First-principles data

Calculations on AgCd (Pm-3m, cubic) with DFT (PBEsol) yield a bulk modulus of 97 GPa.